Computed values

ScAl5As5Se (P1, #1) was studied in r²SCAN, where its bulk elastic modulus equals 88 GPa. Tl2CdSe2 (Pbam, #55) was studied in r²SCAN, where its effective mass of electrons equals 0.31 m0. The (001) surface of Co2Pd6Ni (Fmmm) (11.4 Å film) was studied in r²SCAN, where its net spin moment equals 0.8 μB per atom. Within vdW-DF-cx, Rb4ZnCdPbSn (Cm, #8) is found to have a cell volume per atom of 39 Å³ per atom. A two-dimensional structure of AlSe (P63mc, #186) (4 layers thick) was studied in r2SCAN+D3(BJ), where its mean nearest-neighbour distance equals 2.442 angstrom, its height difference Δz between the highest and lowest atoms equals 29.46 angstrom and its mean spacing of neighbouring layers equals 8.201 angstrom. Within r²SCAN, neutral Al_Zr (site 1 of 2) in Zn3Al2Zr3N8 (Cm, #8) (32 atoms/cell) is found to have an average displacement of first-nearest-neighbor atoms away from the defect site of -0.139 angstrom and a largest host-atom relaxation distance of 0.166 angstrom. Within HSE06, Ba3ZrFe2O9 (P-3m1) is found to have an enthalpy of formation of -2.4 eV atom⁻¹. Neutral V_Y in BaYCuNiO5 (P4mm, #99) (36 atoms/cell) was studied in PBEsol, where its N(E) within ~0.4 eV of EF equals 0.481 states/eV per atom. the AuIn8(100) surface (I4/mmm, #139) (t_film = 19.6 Å) was studied in BEEF-vdW (remark: doubtful: it includes the strain energy of another functional's geometry), where its surface energy γ equals 0.4 J/m². Within LDA, the ZrAu2(110) surface (I4/mmm, #139) (t_film = 12.5 Å) is found to have a vacuum work function of 4.5 eV. Within HLE17, the NaCuC2(110) surface (P4/mmm, #123) (t_film = 10.5 Å) is found to have an IP of 6.3 eV. A two-dimensional structure of Mn2GeBr6 (C2/m, #12) (1L) was studied in r2SCAN+SOC, where its IP equals 6.5 eV.